Compound & Space group & System & Method & Result \\
\hline
GaNi3Nb2 & P6_3/mmc, #194 & (10-13)-oriented surface & r²SCAN & surface energy σ 2.36 J m⁻² \\
Cu2Te2Se & P-1, #2 & - & phonons alone in r2SCAN, at 300 K & electron MFP at 300 K from r²SCAN 4.5 nm \\
Pt2MnSe6 & C2/m, #12 & - & HSE06 & calculated band-gap energy 0.00 eV \\
ZrNi4P2 & P42/mnm & (201) surface, no spin & r²SCAN & surface energy σ 1.98 J m⁻² \\